Computed values

At the r2SCAN+rVV10 level, Zr2SeS3 (C2/m) shows a heat capacity per unit mass at constant volume and 298 K of 0.383 J/g·K.

According to r²SCAN, sulvanite-type copper vanadium selenide has a heat capacity per unit mass at constant volume and 298 K of 0.333 J/g·K.